crystal, space group, system, functional, remark, result
amorphous SiO2 surface with an OH density of 4.1 nm⁻², -, "reaction O-H* + SiPh(OMe)3 → O-SiPh(OMe)2* + MeOH (SiPh(OMe)3 = trimethoxy(phenyl)silane), 1.45 nm² supercell", rev-vdW-DF2//r2SCAN+rVV10, r2SCAN+rVV10 missed its lab check on barriers; one patch of a glass that a learned potential made; the slab has a lower form, activation energy from the adsorbed state 1.34 eV; saddle-point energy relative to the isolated reactants -0.04 eV
[WO(C6H4O2)(OH)2(H2O)](aq), -, "distorted octahedral, singlet, ligand bound by 2 phenolic O; ligand, in any protonation state: catecholate", B3LYP-D4/C-PCM with no outer waters, -, bond length from W to the ligand's phenolic O 1.989 Å; W–O(oxido) bond length 1.718 Å; W–OH distance 1.900 Å; tungsten–water bond length 2.397 Å
ScAl7N8, "Cm, #8", "Ba at the Sc position, alloy with ordered site occupancies", r2SCAN with HSE06 band edges + a polaron self-interaction correction, the host's gap may be too narrow; this method missed its lab check, (-/0) level relative to the valence band maximum 2.16 eV; (-/0) level's depth below the conduction band minimum 3.19 eV
orthorhombic iridium monosilicide, -, r2SCAN-optimized geometry with lattice parameters b < a < c, HSE06 + Boltzmann transport with a constant mean free path, not checked against measurements; the lattice has imaginary phonons at 295 K in one or more functionals, "orbital contribution to the transverse MR ratio (3-axis avg., B·λ = 100 T·nm) 0.82 %; orbital contribution to the transverse MR ratio (3-axis avg., B·λ = 1000 T·nm) 25 %; ordinary (orbital) longitudinal magnetoresistance averaged over three axes at a field–mean-free-path product of 100 T nm 0.30 %; ordinary (orbital) longitudinal magnetoresistance averaged over three axes at a field–mean-free-path product of 1000 T nm 9.5 %"
the reaction NHNH* → NHN* + H* on Rh(111), -, -, harmonic transition-state theory on rev-vdW-DF2, this method missed its lab check on barriers, "200 °C forward rate constant, log10(k/s⁻¹) 5.8; 300 °C forward rate constant, log10(k/s⁻¹) 7.1; 400 °C forward rate constant, log10(k/s⁻¹) 8.0; log10(k_rev/s⁻¹) at 300 °C, per site at unit coverages 4.3; base-10 logarithm of the reactive sticking coefficient at 300 °C 0.0"
bare W(110), -, "reaction HfCl4 → HfCl3* + Cl* at a full inhibitor layer of diethyl disulfide (bound by Et2S2 → 2 C2H5S*; 2.7 per nm²), less one molecule per cell,, 1.48 nm² cell, gas at 10 Pa", transition-state theory on rev-vdW-DF2//r2SCAN+rVV10, "not checked against measurements; from a constrained structure, not a true saddle; the inhibitors move aside, over an unknown barrier; the rate leaves out the wait in a deeper state, so may be far too fast; the top may be a constrained point on the way into the layer; with estimated vibrations", "log10(r_net / s⁻¹) per site at 150 °C, competing reactions neglected 3.5; log10(r_net / s⁻¹) per site at 250 °C, competing reactions neglected 2.8; log10(r_net / s⁻¹) per site at 350 °C, competing reactions neglected 2.2"
Al(CH3)3 adsorbed on Al-terminated θ-CuAl2(001) precovered with 2.2 dmap per nm², -, "1.83 nm² cell, dmap: 1-dimethylamino-2-propoxide", RPBE//rev-vdW-DF2, the same calculation in rev-vdW-DF2 missed its lab check on clean surfaces; the surface itself rearranges, adsorbate binding energy (negative = attractive) -0.21 eV
interstitial oxygen in amorphous indium gallium zinc oxide (In:Ga:Zn = 4:1:1), -, "peroxide-type site, coordination in charge state 0: O_a (Zn 2.01 Å, In 2.21 Å, In 2.65 Å), O_b (In 2.20 Å, In 2.26 Å)", HISS, "a learned potential made the glass; not checked against measurements, and a related check on crystals missed; a single hole may be bound too weakly; one site in one model; includes a lasting rearrangement of the glass", (-/0) level's depth below the conduction band minimum 0.19 eV; (2-/-) level's depth below the conduction band minimum 1.21 eV; (-/0) level relative to the valence band maximum 3.02 eV; (2-/-) level relative to the valence band maximum 2.00 eV
the reaction NbH* → Nb* + H* on Si-terminated NbSi2(10-12), -, -, harmonic transition-state theory on RPBE//rev-vdW-DF2, the surface itself rearranges, "200 °C forward rate constant, log10(k/s⁻¹) 10.3; 300 °C forward rate constant, log10(k/s⁻¹) 10.8; 400 °C forward rate constant, log10(k/s⁻¹) 11.1; log10(k_rev/s⁻¹) at 300 °C, per site at unit coverages 9.4"
"Cl/Si(100)-(2×1) (1 ML, one Cl per dimer atom)", -, "C atom (in CH3AlCl; bonded to 3 H and Al) of reacted AlMe2Cl (split into CH3AlCl2 (with Cl from the slab, with no bond to the surface) and CH3 (on Si)), adsorbate coverage of 0.85 per nm²", HSE06 ΔSCF on r2SCAN+rVV10 geometries, "its lab check passed, but had no case like this; other products may be lower", C 1s XPS binding energy referred to the vacuum level of the surface before adsorption and calibrated to a single measured peak 289.11 eV
"H-passivated GaN(0001), except at the reaction site", -, "reaction In(CH3)3(g) + NH2* → NH(In(CH3)2)* + CH4(g) (exchange with a surface group; the two bonds swap partners) at a surface Ga atom, H adatoms at 0.75 per surface atom, one of them on an adjacent Ga, 1.05 nm² cell", rev-vdW-DF2//r2SCAN+rVV10, not checked against measurements; the surface rearranged as it relaxed, ΔE_rxn from the separated reactants to the separated products -0.70 eV; reaction energy excluding product desorption (separated reactants to adsorbed products) -0.88 eV; desorption energy E_des (gaseous product) 0.18 eV
3C-carborundum, -, "Ta at the C position, q = +1, Ta relaxed off-site, no electron–phonon scattering, defect density 1e20 cm⁻³", HSE06 (partly with r2SCAN force constants) + T-matrix and Boltzmann transport, "the same calculation in r2SCAN missed its lab check on dopants that give free carriers; the defect's scattering is probably a little low; may not be converged in the phonon mesh; from a small supercell, whose images affect the defect strongly", phonon thermal conductivity at 200 K 155 W m-1 K-1; phonon thermal conductivity at 400 K 113 W m-1 K-1; phonon thermal conductivity at 600 K 90.0 W m-1 K-1